WBi<sub>6</sub>O<sub>12</sub> [No. 148]
functional: r2SCAN+rVV10
formation energy: -1.6 eV/atom

Ca<sub>3</sub>Li<sub>6</sub>Rb<sub>2</sub>B<sub>24</sub>F<sub>8</sub> [No. 123]
functional: r2SCAN+rVV10
formation energy: -1.3 eV/atom